First-principles data

La$_{2}$CuSn$_{6}$ (0 1 0) (Amm2, no. 38) (6.7 Å film) was studied in HISS (remark: doubtful: it includes the strain energy of another functional's geometry), where its surface energy per unit area equals 0.9 J/m2.
Within HSE06, the (100) surface of Cs2N3Br (P4/mbm) (12.5 Å film) is found to have a surface energy per unit area of 0.1 J/m2.
beta-LiSn (0 0 1) (I4$_{1}$/amd, no. 141) (10.7 Å film) was studied in r2SCAN, where its surface energy per unit area equals 0.7 J/m2.
Within SevenNet-l3i5 (machine-learned potential), potassium nitrite (0 1 0) (P2$_{1}$/c, no. 14) (4.8 Å film) is found to have a surface energy per unit area of 0.2 J/m2.
Ba$_{2}$Ir$_{3}$O$_{8}$ (1 1 0) (C2/m, no. 12) (5.6 Å film) was studied in SG4 (remark: doubtful: it includes the strain energy of another functional's geometry), where its surface energy per unit area equals 0.7 J/m2.
Within r2SCAN, Sr$_{3}$Ni$_{3}$Ga$_{4}$ (11$\bar{2}$0) (R3m, no. 160) (10.3 Å film) is found to have a surface energy per unit area of 1.1 J/m2.
Within rMS-RPBEl, Mg$_{2}$B (1 0 0) (C2/m, no. 12) (10.8 Å film) is found to have a surface energy per unit area of 1.0 J/m2.
Ti$_{3}$SnC (1 0 0) (P4/mbm, no. 127) (5.9 Å film) was studied in LDA (remark: doubtful: it includes the strain energy of another functional's geometry), where its surface energy per unit area equals 2.4 J/m2.
Within HSE06, CaNi$_{2}$O$_{5}$ (1 0 0) (Pmmn, no. 59) (8.9 Å film) (remark: doubtful: it includes the strain energy of another functional's geometry) is found to have a surface energy per unit area of 0.9 J/m2.
Within BLYP, the (10-10) surface of Pt3Pd2Zn4 (P-3m1) (11.1 Å film) (remark: doubtful: it includes the strain energy of another functional's geometry) is found to have a surface energy per unit area of 1.1 J/m2.
Ba$_{2}$Se$_{3}$ (1 1 0) (I4$_{1}$md, no. 109) (10.7 Å film) was studied in rev-vdW-DF2 (remark: doubtful: it includes the strain energy of another functional's geometry), where its surface energy per unit area equals 0.5 J/m2.
Within LAK, IrAsTe (0 0 1) (P2$_{1}$/c, no. 14) (6.2 Å film) (remark: doubtful: it includes the strain energy of another functional's geometry) is found to have a surface energy per unit area of 0.8 J/m2.
The (010) surface of Si2CGe (Cm) (10.0 Å film) was studied in PBEsol, where its surface energy per unit area equals 1.1 J/m2.
RbGdTe$_{4}$ (1 0 0) (P4/nbm, no. 125) (10.1 Å film) was studied in PBEsol+SOC, where its surface energy per unit area equals 0.4 J/m2.
hexagonal hafnium diboride (11$\bar{2}$0) (7.8 Å film) was studied in MACE-MPA-0 (machine-learned potential), where its surface energy per unit area equals 3.0 J/m2.
Within HSE06, Nb$_{5}$IrRh$_{4}$ (1 1 0) (P4/mmm, no. 123) (4.0 Å film) (remark: doubtful: it includes the strain energy of another functional's geometry) is found to have a surface energy per unit area of 2.6 J/m2.
The (11-20) surface of Ca2LaZn2Ga2 (R-3m) (6.6 Å film) was studied in r2SCAN+D3(BJ) (remark: doubtful: it includes the strain energy of another functional's geometry), where its surface energy per unit area equals 1.2 J/m2.
Within r2SCAN+D3(BJ), Au$_{2}$Ag (1 0 0) (Cmcm, no. 63) (8.2 Å film) is found to have a surface energy per unit area of 1.4 J/m2.
Within LDA, La$_{3}$ZnAl$_{3}$Si$_{2}$ (10$\bar{1}$0) (P$\bar{6}$2m, no. 189) (12.5 Å film) (remark: doubtful: it includes the strain energy of another functional's geometry) is found to have a surface energy per unit area of 1.2 J/m2.
The (010) surface of ZrSSe (Pnma) (7.7 Å film) was studied in HSE06, where its surface energy per unit area equals 0.7 J/m2.
Ga$_{2}$PSb (11$\bar{2}$0) (P3m1, no. 156) (6.1 Å film) was studied in r2SCAN, where its surface energy per unit area equals 0.5 J/m2.
Within Tersoff (force field), zinc monoxide (11$\bar{2}$0) (R3m, no. 160) (9.7 Å film) is found to have a surface energy per unit area of 0.6 J/m2.
Within r2SCAN, the (010) surface of RuBiAs (P21/c) (9.7 Å film) is found to have a surface energy per unit area of 0.9 J/m2.
Within r2SCAN, the (10-10) surface of CaPt2 (P63/mmc) (4.6 Å film) is found to have a surface energy per unit area of 1.4 J/m2.
InScO$_{3}$ (11$\bar{2}$0) (P6$_{3}$/mmc, no. 194) (6.9 Å film) was studied in PBEsol, where its surface energy per unit area equals 1.2 J/m2.
Au$_{3}$Sn$_{2}$Ge$_{2}$ (0 0 1) (C2/m, no. 12) (12.5 Å film) was studied in r2SCAN+SOC (remark: doubtful: it includes the strain energy of another functional's geometry), where its surface energy per unit area equals 0.8 J/m2.
Within r2SCAN, the (010) surface of MgHgS2 (Cm) (10.3 Å film) is found to have a surface energy per unit area of 0.5 J/m2.
TiPt$_{2}$Cu (1 1 0) (P4/mmm, no. 123) (4.6 Å film) was studied in MACE-MPA-0 (machine-learned potential), where its surface energy per unit area equals 1.3 J/m2.
Within r2SCAN, the (110) surface of Zr4AuAg (P4/mmm) (9.2 Å film) is found to have a surface energy per unit area of 1.8 J/m2.
Within MACE-MPA-0 (machine-learned potential), the (010) surface of Co2Pt2NiAl (C2/m) (3.7 Å film) is found to have a surface energy per unit area of 1.9 J/m2.
Within vdW-DF3-opt1, Rh$_{5}$CuAl$_{6}$ (0 0 1) (Immm, no. 71) (12.8 Å film) (remark: doubtful: it includes the strain energy of another functional's geometry) is found to have a surface energy per unit area of 1.8 J/m2.
Within PET-OMat-S (machine-learned potential), the (11-20) surface of RbCrSe2 (R3m) (3.8 Å film) is found to have a surface energy per unit area of 0.2 J/m2.